Q: What does hybrid DFT (HSE06) give for substitutional Ni on the Co site (Ni_Co) in cubic TaMnCoGa in #216 (1 in every 8 substituted) (remark: doubtful: it includes the strain energy of another functional's geometry)?
A: The energy of substitution is 0.47 eV.

Q: What does MACE-MPA-0 (machine-learned potential) give for substitutional Zr on the Y site (Zr_Y) (5-fold site) in orthorhombic Y4C5 in #55 (1 in every 16 substituted)?
A: The energy of substitution is -0.20 eV.

Task: estimate the DFT (PBEsol) result for substitutional Na on the Mg site (Na_Mg) in cubic Mg2VO4 in #227 (1 in every 8 substituted).
Answer: energy of substitution 1.25 eV

Task: estimate the WC result for Sb substituting for Sc in NiAs-type ScTe in P63/mmc (1 in 18) (remark: doubtful: it includes the strain energy of another functional's geometry).
Answer: energy of substitution 3.66 eV